DFT results

formula	case	method	remark	result
metal-insulator-metal stack (amorphous HfO2, W(110) electrodes, O excess of 6.2 atoms/nm²)	interstitial H (1.2 Å outside the electrode's outer plane; nearest its centre are H at 0.0 Å, W at 1.9 Å and W at 1.9 Å) in a stack	PBEsol on r2SCAN geometries	atoms' shifts narrowly missed their lab check; one small model of the interface; the stack has a lower, rebuilt form	initial-state O 1s binding-energy shift caused by the defect (one atom 2.9 Å from the defect's centre, the higher in value of 2 sorts there) -0.05 eV; initial-state O 1s binding-energy shift caused by the defect (one atom 3.0 Å from the defect's centre) -0.03 eV; initial-state W 4f binding-energy shift caused by the defect (one atom 3.2 Å from the defect's centre) -0.23 eV; initial-state O 1s binding-energy shift caused by the defect (one atom 3.3 Å from the defect's centre) -0.16 eV; initial-state O 1s binding-energy shift caused by the defect (one atom 3.4 Å from the defect's centre) 0.10 eV; initial-state Hf 4f binding-energy shift caused by the defect (one atom 3.4 Å from the defect's centre) -0.21 eV
HfO2 on Al2O3 (both amorphous)	interstitial H (charge +1; 0.7 Å into the amorphous HfO2 from the interface; nearest its centre are H at 0.0 Å, O at 1.0 Å and O at 1.6 Å) in a stack	PBEsol on HSE06 geometries	atoms' shifts narrowly missed their lab check; one small model of the interface; includes a wider rearrangement of the stack	initial-state O 1s binding-energy shift caused by the defect (one atom 3.1 Å from the defect's centre, the highest in value of 3 sorts there) 0.25 eV; initial-state O 1s binding-energy shift caused by the defect (one atom 3.2 Å from the defect's centre, the lower in value of 2 sorts there) -0.15 eV; initial-state O 1s binding-energy shift caused by the defect (one atom 3.2 Å from the defect's centre, the higher in value of 2 sorts there) 0.13 eV; initial-state Al 2p binding-energy shift caused by the defect (one atom 3.5 Å from the defect's centre) 0.11 eV
SiO2/Si(111)	O dangling bond (backed by one Si) (charge +1; 4.2 Å into the amorphous SiO2 from the interface; nearest its centre are O at 0.0 Å, Si at 1.6 Å and Si at 1.6 Å) in a stack	PBEsol on HSE06 geometries	atoms' shifts narrowly missed their lab check; one small model of the interface; atoms move off their sites; the defect has rebonded away from its first site	initial-state O 1s binding-energy shift caused by the defect (one atom 0.0 Å from the defect's centre) 0.36 eV; initial-state Si 2p binding-energy shift caused by the defect (one atom 1.6 Å from the defect's centre, the lower in value of 2 sorts there) 0.47 eV; initial-state Si 2p binding-energy shift caused by the defect (one atom 1.6 Å from the defect's centre, the higher in value of 2 sorts there) 0.68 eV; initial-state O 1s binding-energy shift caused by the defect (one atom 2.6 Å from the defect's centre) 0.18 eV; initial-state O 1s binding-energy shift caused by the defect (mean over 2 atoms 2.7 Å from the defect's centre, the lower in value of 2 sorts there) 0.16 eV; initial-state O 1s binding-energy shift caused by the defect (one atom 2.7 Å from the defect's centre, the higher in value of 2 sorts there) 0.21 eV
Si4O5N2/Si(001)	regular Si-Si bond with added O (charge 0; 0.9 Å into the Si from the interface; nearest its centre are O at 0.3 Å, Si at 1.6 Å and Si at 1.6 Å) in a stack	PBEsol on HSE06 geometries	atoms' shifts narrowly missed their lab check; one small model of the interface	initial-state O 1s binding-energy shift caused by the defect (one atom 3.2 Å from the defect's centre) -0.08 eV; initial-state Si 2p binding-energy shift caused by the defect (mean over 2 atoms 3.4 Å from the defect's centre) 0.06 eV; initial-state O 1s binding-energy shift caused by the defect (one atom 3.7 Å from the defect's centre) 0.07 eV; initial-state Si 2p binding-energy shift caused by the defect (one atom 3.8 Å from the defect's centre) -0.05 eV; initial-state Si 2p binding-energy shift caused by the defect (one atom 3.9 Å from the defect's centre) 0.07 eV; initial-state Si 2p binding-energy shift caused by the defect (one atom 4.0 Å from the defect's centre) -0.09 eV
SiO2 on (1-100) GaN	O vacancy (charge 0; 4.3 Å into the amorphous SiO2 from the interface; nearest its centre are Si at 1.2 Å, Si at 1.3 Å and O at 2.2 Å) in a stack	PBEsol on HSE06 geometries	atoms' shifts narrowly missed their lab check; one small model of the interface	initial-state O 1s binding-energy shift caused by the defect (one atom 3.0 Å from the defect's centre) -0.01 eV; initial-state Si 2p binding-energy shift caused by the defect (one atom 3.2 Å from the defect's centre) -0.05 eV; initial-state O 1s binding-energy shift caused by the defect (one atom 3.3 Å from the defect's centre) -0.03 eV; initial-state Si 2p binding-energy shift caused by the defect (one atom 3.4 Å from the defect's centre) 0.02 eV; initial-state Si 2p binding-energy shift caused by the defect (mean over 2 atoms 3.5 Å from the defect's centre, the lower in value of 2 sorts there) -0.05 eV; initial-state Si 2p binding-energy shift caused by the defect (one atom 3.5 Å from the defect's centre, the higher in value of 2 sorts there) 0.02 eV
amorphous HfO2 on monolayer MoS2	O vacancy (charge 0; 4.2 Å into the amorphous HfO2 from the interface; nearest its centre are Hf at 2.0 Å, O at 2.1 Å and Hf at 2.1 Å) in a stack	PBEsol on HSE06+D3(BJ) geometries	atoms' shifts narrowly missed their lab check; one small model of the interface	initial-state O 1s binding-energy shift caused by the defect (one atom 3.0 Å from the defect's centre, the 4th highest in value of 4 sorts there) -0.10 eV; initial-state O 1s binding-energy shift caused by the defect (one atom 3.0 Å from the defect's centre, the 3rd highest in value of 4 sorts there) -0.04 eV; initial-state O 1s binding-energy shift caused by the defect (one atom 3.0 Å from the defect's centre, the 2nd highest in value of 4 sorts there) 0.08 eV; initial-state O 1s binding-energy shift caused by the defect (one atom 3.0 Å from the defect's centre, the highest in value of 4 sorts there) 0.15 eV; initial-state O 1s binding-energy shift caused by the defect (mean over 3 atoms 3.1 Å from the defect's centre) 0.08 eV; initial-state Hf 4f binding-energy shift caused by the defect (one atom 3.2 Å from the defect's centre) -0.21 eV
amorphous HfO2 on amorphous SiO2	interstitial O (charge +1; spin moment 1 μB; 0.6 Å into the amorphous HfO2 from the interface; nearest its centre are O at 0.0 Å, O at 1.3 Å and Hf at 2.4 Å) in a stack	PBEsol on HSE06 geometries	atoms' shifts narrowly missed their lab check; one small model of the interface; a lower structure may be missing	initial-state O 1s binding-energy shift caused by the defect (one atom 2.8 Å from the defect's centre, the higher in value of 2 sorts there) 1.08 eV; initial-state Si 2p binding-energy shift caused by the defect (one atom 2.8 Å from the defect's centre) 0.62 eV; initial-state O 1s binding-energy shift caused by the defect (one atom 2.9 Å from the defect's centre) 0.26 eV; initial-state O 1s binding-energy shift caused by the defect (one atom 3.1 Å from the defect's centre) 0.28 eV; initial-state Hf 4f binding-energy shift caused by the defect (one atom 3.2 Å from the defect's centre) 0.14 eV; initial-state O 1s binding-energy shift caused by the defect (one atom 3.2 Å from the defect's centre) 0.12 eV
Al2O3 on Si(001)	O vacancy (charge 0; 4.3 Å into the amorphous Al2O3 from the interface; nearest its centre are Al at 1.5 Å, Al at 1.6 Å and Al at 1.8 Å) in a stack	PBEsol on HSE06 geometries	atoms' shifts narrowly missed their lab check; one small model of the interface	initial-state O 1s binding-energy shift caused by the defect (one atom 3.3 Å from the defect's centre, the higher in value of 2 sorts there) 0.04 eV; initial-state Al 2p binding-energy shift caused by the defect (one atom 3.4 Å from the defect's centre) 0.11 eV
GeO2/Ge(001)	O dangling bond (backed by one Ge) (charge -1; 5.1 Å into the amorphous GeO2 from the interface; nearest its centre are O at 0.0 Å, Ge at 1.7 Å and O at 2.9 Å) in a stack	PBEsol on HSE06 geometries	atoms' shifts narrowly missed their lab check; one small model of the interface	initial-state O 1s binding-energy shift caused by the defect (one atom 0.0 Å from the defect's centre) -2.99 eV; initial-state Ge 2p binding-energy shift caused by the defect (one atom 1.7 Å from the defect's centre) -1.75 eV; initial-state O 1s binding-energy shift caused by the defect (mean over 3 atoms 2.9 Å from the defect's centre, the lower in value of 2 sorts there) -1.04 eV; initial-state O 1s binding-energy shift caused by the defect (one atom 2.9 Å from the defect's centre, the higher in value of 2 sorts there) -0.49 eV; initial-state O 1s binding-energy shift caused by the defect (one atom 3.0 Å from the defect's centre) -0.51 eV; initial-state Ge 2p binding-energy shift caused by the defect (one atom 3.4 Å from the defect's centre) -0.43 eV
monoclinic HfO2(010) between TiN(001) electrodes	O vacancy (2.2 Å into the monoclinic HfO2(010) from the electrode's outer plane; nearest its centre are Ti at 2.3 Å, Hf at 2.3 Å and Hf at 2.3 Å) in a stack	PBEsol on r2SCAN geometries	atoms' shifts narrowly missed their lab check; one small model of the interface; the stack has a lower, rebuilt form	initial-state O 1s binding-energy shift caused by the defect (mean over 2 atoms 2.9 Å from the defect's centre, the lower in value of 2 sorts there) -0.01 eV; initial-state O 1s binding-energy shift caused by the defect (one atom 2.9 Å from the defect's centre, the higher in value of 2 sorts there) 0.04 eV; initial-state N 1s binding-energy shift caused by the defect (mean over 3 atoms 3.0 Å from the defect's centre) 0.05 eV; initial-state N 1s binding-energy shift caused by the defect (one atom 3.1 Å from the defect's centre) 0.04 eV; initial-state Hf 4f binding-energy shift caused by the defect (one atom 3.1 Å from the defect's centre) -0.08 eV
amorphous HfO2 on amorphous InGa3Zn2O8	O vacancy with added 2 F (charge 0; 2.4 Å into the amorphous InGa3Zn2O8 from the interface; nearest its centre are F at 1.0 Å, F at 1.4 Å and Ga at 1.6 Å) in a stack	PBEsol on HSE06 geometries	atoms' shifts narrowly missed their lab check; one small model of the interface	initial-state O 1s binding-energy shift caused by the defect (one atom 3.6 Å from the defect's centre) 0.07 eV; initial-state O 1s binding-energy shift caused by the defect (one atom 3.8 Å from the defect's centre) -0.10 eV; initial-state O 1s binding-energy shift caused by the defect (mean over 2 atoms 3.9 Å from the defect's centre, the lower in value of 2 sorts there) -0.10 eV; initial-state O 1s binding-energy shift caused by the defect (one atom 3.9 Å from the defect's centre, the higher in value of 2 sorts there) 0.03 eV; initial-state Ga 2p binding-energy shift caused by the defect (one atom 4.0 Å from the defect's centre) 0.04 eV
Si(001)/SiO2/ZrO2 stack	Si dangling bond (backed by three Si) (charge 0; spin moment 1 μB; 0.6 Å into the Si from the Si/SiO2 interface at the channel's upper face; nearest its centre are Si at 0.0 Å, Si at 2.3 Å and Si at 2.4 Å) in a stack	PBEsol on HSE06 geometries	atoms' shifts narrowly missed their lab check; one small model of the interface	initial-state O 1s binding-energy shift caused by the defect (one atom 4.4 Å from the defect's centre) 0.00 eV
Al2O3 on InGaZn4O7 (both amorphous)	O vacancy (charge 0; 2.2 Å into the amorphous InGaZn4O7 from the interface; nearest its centre are Zn at 1.7 Å, Zn at 1.8 Å and Zn at 1.8 Å) in a stack	PBEsol on HSE06 geometries	atoms' shifts narrowly missed their lab check; one small model of the interface	initial-state O 1s binding-energy shift caused by the defect (one atom 3.0 Å from the defect's centre) 0.21 eV; initial-state O 1s binding-energy shift caused by the defect (one atom 3.1 Å from the defect's centre) 0.06 eV; initial-state O 1s binding-energy shift caused by the defect (mean over 2 atoms 3.2 Å from the defect's centre) 0.09 eV; initial-state O 1s binding-energy shift caused by the defect (one atom 3.3 Å from the defect's centre) 0.02 eV; initial-state O 1s binding-energy shift caused by the defect (mean over 2 atoms 3.4 Å from the defect's centre, the lower in value of 2 sorts there) -0.01 eV; initial-state O 1s binding-energy shift caused by the defect (one atom 3.4 Å from the defect's centre, the higher in value of 2 sorts there) 0.07 eV
amorphous Al2O3 on amorphous InGa3Zn2O8	interstitial H (charge +1; 0.9 Å into the amorphous InGa3Zn2O8 from the interface; nearest its centre are H at 0.0 Å, O at 1.0 Å and O at 1.9 Å) in a stack	PBEsol on HSE06 geometries	atoms' shifts narrowly missed their lab check; one small model of the interface	initial-state O 1s binding-energy shift caused by the defect (one atom 1.0 Å from the defect's centre) 1.53 eV; initial-state O 1s binding-energy shift caused by the defect (one atom 1.9 Å from the defect's centre) 0.44 eV; initial-state O 1s binding-energy shift caused by the defect (one atom 2.2 Å from the defect's centre) 0.24 eV; initial-state Al 2p binding-energy shift caused by the defect (one atom 2.3 Å from the defect's centre) 0.48 eV; initial-state Zn 2p binding-energy shift caused by the defect (one atom 2.3 Å from the defect's centre) 0.57 eV; initial-state Ga 2p binding-energy shift caused by the defect (one atom 2.5 Å from the defect's centre, the lower in value of 2 sorts there) 0.28 eV
Al2O3/cation-terminated In0.5Ga0.5As(001)	O vacancy (charge +2; at the interface; nearest its centre are O at 1.5 Å, Ga at 1.9 Å and Al at 1.9 Å) in a stack	PBEsol on HSE06 geometries	atoms' shifts narrowly missed their lab check; one small model of the interface; the alloy is an ordered stand-in	initial-state O 1s binding-energy shift caused by the defect (one atom 1.5 Å from the defect's centre) 1.24 eV; initial-state Ga 2p binding-energy shift caused by the defect (one atom 1.9 Å from the defect's centre) 0.40 eV; initial-state Al 2p binding-energy shift caused by the defect (one atom 1.9 Å from the defect's centre) 0.94 eV; initial-state O 1s binding-energy shift caused by the defect (one atom 2.3 Å from the defect's centre) 1.38 eV; initial-state In 3d binding-energy shift caused by the defect (one atom 3.1 Å from the defect's centre) 0.67 eV; initial-state As 3d binding-energy shift caused by the defect (one atom 3.1 Å from the defect's centre) 0.47 eV
SiO2 on Si0.75Ge0.25(110) strained to Si	Si dangling bond (backed by two O and one Si) with added Cl (charge 0; 1.8 Å into the amorphous SiO2 from the interface; nearest its centre are Cl at 1.0 Å, Si at 1.0 Å and O at 2.1 Å) in a stack	PBEsol on HSE06 geometries	atoms' shifts narrowly missed their lab check; one small model of the interface	initial-state O 1s binding-energy shift caused by the defect (one atom 3.4 Å from the defect's centre) -0.12 eV; initial-state Si 2p binding-energy shift caused by the defect (one atom 3.5 Å from the defect's centre) 0.01 eV; initial-state O 1s binding-energy shift caused by the defect (one atom 3.7 Å from the defect's centre, the lower in value of 2 sorts there) -0.14 eV; initial-state O 1s binding-energy shift caused by the defect (one atom 3.7 Å from the defect's centre, the higher in value of 2 sorts there) 0.07 eV; initial-state Si 2p binding-energy shift caused by the defect (one atom 3.7 Å from the defect's centre) 0.07 eV; initial-state Si 2p binding-energy shift caused by the defect (one atom 3.8 Å from the defect's centre) -0.02 eV